First-principles data

- NaYBeF6 (P21/m): G0W0 from r2SCAN (with r2SCAN's spin-orbit coupling added) theoretical direct bandgap Eg,dir (G0W0 with SOC) 11.92 eV, theoretical G0W0+SOC direct–fundamental gap difference 0.10 eV
- C₄H₂ON₃ClF₆ (P2₁/c, No. 14): G0W0 from r2SCAN theoretical direct bandgap Eg,dir (G0W0 with SOC) 8.17 eV, theoretical G0W0+SOC direct–fundamental gap difference 0.04 eV
- PdSeO3 (P21/m): G0W0 from r2SCAN (with r2SCAN's spin-orbit coupling added) theoretical direct bandgap Eg,dir (G0W0 with SOC) 2.96 eV, theoretical G0W0+SOC direct–fundamental gap difference 0.28 eV
- KBC2NH9 (P21/c): G0W0 from r2SCAN theoretical direct bandgap Eg,dir (G0W0 with SOC) 6.91 eV, theoretical G0W0+SOC direct–fundamental gap difference 0.10 eV
- P2Se3 (C2/m): G0W0 from r2SCAN (with r2SCAN's spin-orbit coupling added) theoretical direct bandgap Eg,dir (G0W0 with SOC) 0.75 eV, theoretical G0W0+SOC direct–fundamental gap difference 0.22 eV
- ScIn(BO3)2 (R-3): G0W0 from r2SCAN (with r2SCAN's spin-orbit coupling added) theoretical direct bandgap Eg,dir (G0W0 with SOC) 7.11 eV, theoretical G0W0+SOC direct–fundamental gap difference 0.31 eV
- ScMg₂SbO₆ (R3, No. 146): G0W0 from r2SCAN (with r2SCAN's spin-orbit coupling added) theoretical direct bandgap Eg,dir (G0W0 with SOC) 6.24 eV, theoretical G0W0+SOC direct–fundamental gap difference 0.05 eV
- ordered Mg₀.₅Cd₀.₅SnAs₂ (I-4, No. 82): G0W0 from r2SCAN (with r2SCAN's spin-orbit coupling added) theoretical direct bandgap Eg,dir (G0W0 with SOC) 0.82 eV, theoretical G0W0+SOC direct–fundamental gap difference 0.00 eV
- LiNbO3-type TaLiO₃: G0W0 from r2SCAN (with r2SCAN's spin-orbit coupling added) theoretical direct bandgap Eg,dir (G0W0 with SOC) 5.80 eV, theoretical G0W0+SOC direct–fundamental gap difference 0.03 eV
- SbAsSe₃ (Pnma, No. 62): G0W0 from r2SCAN (with r2SCAN's spin-orbit coupling added) theoretical direct bandgap Eg,dir (G0W0 with SOC) 0.98 eV, theoretical G0W0+SOC direct–fundamental gap difference 0.01 eV
- ZrMgO₃ (R3c, No. 161): G0W0 from r2SCAN (with r2SCAN's spin-orbit coupling added) theoretical direct bandgap Eg,dir (G0W0 with SOC) 7.28 eV, theoretical G0W0+SOC direct–fundamental gap difference 0.02 eV
- V₂BaO₆ (C222, No. 21): G0W0 from r2SCAN (with r2SCAN's spin-orbit coupling added) theoretical direct bandgap Eg,dir (G0W0 with SOC) 5.16 eV, theoretical G0W0+SOC direct–fundamental gap difference 0.06 eV
- ScY₂N₃ (P-3m1, No. 164): G0W0 from r2SCAN (with r2SCAN's spin-orbit coupling added) theoretical direct bandgap Eg,dir (G0W0 with SOC) 1.68 eV, theoretical G0W0+SOC direct–fundamental gap difference 0.61 eV
- Ga₂Si₂O₇ (P2₁/c, No. 14): G0W0 from r2SCAN (with r2SCAN's spin-orbit coupling added) theoretical direct bandgap Eg,dir (G0W0 with SOC) 7.17 eV, theoretical G0W0+SOC direct–fundamental gap difference 0.11 eV
- As2TeSe2 (C2/m): G0W0 from r2SCAN (with r2SCAN's spin-orbit coupling added) theoretical direct bandgap Eg,dir (G0W0 with SOC) 0.83 eV, theoretical G0W0+SOC direct–fundamental gap difference 0.10 eV
- Ge₃TeSe₂ (P3m1, No. 156): G0W0 from r2SCAN (with r2SCAN's spin-orbit coupling added) theoretical direct bandgap Eg,dir (G0W0 with SOC) 0.78 eV, theoretical G0W0+SOC direct–fundamental gap difference 0.19 eV